## LaAgAl in Imm2
r2SCAN meta-GGA results
average Bader volume of La: 24.1 Å3
average Bader volume of Ag: 27.8 Å3
average Bader volume of Al: 20.8 Å3

## Tl$_{3}$Mg$_{2}$CoF$_{9}$ in P$\bar{3}$m1
r²SCAN+U results
average Bader volume of Tl: 23.5 Å3
average Bader volume of Mg: 4.6 Å3
average Bader volume of Co: 9.2 Å3
average Bader volume of F: 13.0 Å3

## La4RuCu in C2/c
r2SCAN meta-GGA results
average Bader volume of La: 29.2 Å3
average Bader volume of Ru: 34.2 Å3
average Bader volume of Cu: 32.3 Å3

## BaSrPuO6 in P312
r2SCAN meta-GGA results
average Bader volume of Ba: 27.4 Å3
average Bader volume of Sr: 17.6 Å3
average Bader volume of Pu: 12.6 Å3
average Bader volume of O: 17.7 Å3

## Y$_{2}$Ir$_{3}$AuGa$_{4}$ in P$\bar{4}$m2
r2SCAN meta-GGA results
average Bader volume of Y: 15.4 Å3
average Bader volume of Ir: 24.6 Å3
average Bader volume of Au: 21.6 Å3
average Bader volume of Ga: 13.8 Å3

## Ba$_{2}$SnTeSe$_{5}$ in Cmc2$_{1}$
r²SCAN+rVV10 results
average Bader volume of Ba: 27.8 Å3
average Bader volume of Sn: 22.0 Å3
average Bader volume of Te: 28.7 Å3
average Bader volume of Se: 34.7 Å3

## GdCu2 in Imma
r2SCAN meta-GGA results
average Bader volume of Gd: 18.0 Å3
average Bader volume of Cu: 17.9 Å3

## Hf$_{4}$ZnC$_{2}$S in P$\bar{6}$m2
r2SCAN meta-GGA results
average Bader volume of Hf: 13.2 Å3
average Bader volume of Zn: 23.8 Å3
average Bader volume of C: 14.1 Å3
average Bader volume of S: 20.0 Å3

## SmGa$_{2}$ in P6/mmm
r2SCAN meta-GGA results
average Bader volume of Sm: 20.4 Å3
average Bader volume of Ga: 22.4 Å3

## BaGa$_{2}$SnS$_{6}$ in C2/c
r²SCAN+rVV10 results
average Bader volume of Ba: 25.1 Å3
average Bader volume of Ga: 12.4 Å3
average Bader volume of Sn: 16.2 Å3
average Bader volume of S: 28.5 Å3

## CrTi$_{2}$S$_{6}$ in C2/m
r²SCAN+rVV10 results
average Bader volume of Cr: 9.1 Å3
average Bader volume of Ti: 8.6 Å3
average Bader volume of S: 24.4 Å3

## Cs$_{2}$Tl$_{3}$Bi in C2/c
r2SCAN meta-GGA results
average Bader volume of Cs: 45.0 Å3
average Bader volume of Tl: 43.0 Å3
average Bader volume of Bi: 50.2 Å3